Sn2H2Cl4 in P21/c was studied in B3PW91, where its calculated electronic band gap equals 4.7 eV.

Sc2FeCo3 in R-3m (-1.6% biaxial strain in the (0001) plane) was studied in r²SCAN, where its total magnetic moment per atom equals 0.8 μ_B/atom.